Simulation summary

Q: What does r²SCAN+rVV10 give for Cd2Sn2Sb3P (space group C2)?
A: The phonon mean-free-path at a normalised accumulated thermal conductivity of 0.5 at 300 K (Peierls–Boltzmann equation, r²SCAN) is 154.6 nm and the 4-phonon to total scattering rate ratio τ_4ph⁻¹/τ_tot⁻¹ for heat-carrying modes at 300 K (r2SCAN with dispersion correction) is 15.9 %.